Simulation summary

Within r2SCAN+rVV10, an M-phase (P21/c) Hf₀.₅Zr₀.₅O₂ (110) film with 4 layers of metal ions and vacuum on both sides (plane-by-plane Hf/Zr ordering, uncovered surfaces) (remark: not checked against measurements; the k-mesh can miss a band edge) is found to have an EA (bulk band edge, mean of both faces) of 1.88 eV.
Within HSE06 on r2SCAN+rVV10 geometries, a free-standing (100) film of 6 cation layers cut from polar orthorhombic (Pca21) ZrO2 (polar axis c, with 2 × (O replaced by 2 F) on each face per 26 Å² cell) (remark: not checked against measurements; the k-mesh can miss a band edge) is found to have an EA (bulk band edge, mean of both faces) of 4.74 eV.
a free-standing (111) film of 2 cation layers cut from polar orthorhombic (Pca21) HfO2 (polar axis c, with 4 H2O taken up on each face and 1 × (H⁺ taken off on the positive face and H⁺ added on the negative face) per 45 Å² cell) was studied in HSE06 on r2SCAN+rVV10 geometries (remark: not checked against measurements; the lowest empty level may be a vacuum state; some molecules are loosely bound and turn easily; sensitive to the arrangement of H; the k-mesh can miss a band edge), where its electron affinity E_vac − E_C on the side with positive bound polarization charge equals 1.64 eV, its electron affinity E_vac − E_C on the side with negative bound polarization charge equals 0.57 eV and its calculated band gap (counting any surface states) equals 5.3 eV.
Within one-shot HSE06 on r2SCAN+rVV10 orbitals and geometries, a (001) slab in vacuum with 7 cation layers cleaved from bulk α-PbO₂-type SnO₂ (space group Pbcn) (Miller indices referred to a 4.7 × 5.7 × 5.2 Å cell, clean surface) (remark: not checked against measurements; a one-shot gap may be too wide; the k-mesh can miss a band edge) is found to have an EA (bulk band edge, mean of both faces) of 6.07 eV.
an isolated slab of 6 cation layers cleaved from bulk rutile TiO₂ (P42/mnm) along the (100) plane (2×2 slab model with a 54 Å² cross section, 3 NH₃ added to each of its two faces) was studied in r2SCAN+rVV10 (remark: not checked against measurements; sensitive to the arrangement of H; the k-mesh can miss a band edge), where its EA (bulk band edge, mean of both faces) equals 2.63 eV.